* Ti5In4 intermetallic (I4/mmm): BEEF-vdW density of states within about 0.2 eV of the Fermi energy 0.835 states/eV per atom